* CuHf (space group Pm-3m): DFT (PBEsol) (remark: without LO-TO splitting) highest phonon wavenumber at q = 0 (without LO–TO splitting) 148 cm-1
* Ca2Al3GaSe8 (space group Pm, No. 6): DFT (r2SCAN) atomic volume 25.5 Å3/atom
* CdZn5SSe5 (space group P3m1, No. 156), under uniaxial strain of -1.6% in the [11-20] direction: hybrid DFT (HSE06) atomic volume 23.4 Å3/atom
* In4NP2Sb (space group Pm, No. 6): DFT (r2SCAN) enthalpy of formation -0.07 eV per atom